DFT results

Zr₂InC (space group R3m, rhombohedral); DFT-r2SCAN (remark: without LO-TO splitting); highest Γ-point phonon frequency 568 cm⁻¹
CdAl₂SeTe₃ (space group P1, triclinic); DFT-r2SCAN; ε_s 9.4
Ti₂MoSb (space group P4/mmm, tetragonal); optB88-vdW (remark: without LO-TO splitting); highest Γ-point phonon frequency 262 cm⁻¹
AgCuCdGeSe₃S (space group P1, triclinic); r2SCAN+rVV10; formation energy -0.41 eV atom⁻¹